DFT results

crystal, space group, functional, remark, bulk modulus [GPa]
TiPd2In, P4/mmm, HSE06, -, 141
PuGe3, Pm-3m, MACE-MPA-0 (machine-learned potential), not the ground state, 83
GeSi5C6, P-4m2, PBEsol, -, 215
Ca2CrO3Br, P4/nmm, rVV10, not the ground state, 58
Ta2V2HfCr7Mo4, I-42m, SevenNet-l3i5 (machine-learned potential), -, 227
MnFe2CoNi, P4mm, PET-OMat-S (machine-learned potential), -, 128
Cr4ZnGa, P4/nmm, PET-OMat-S (machine-learned potential), not the ground state, 78
YGaCl6, R-3, SevenNet-0 (machine-learned potential), -, 19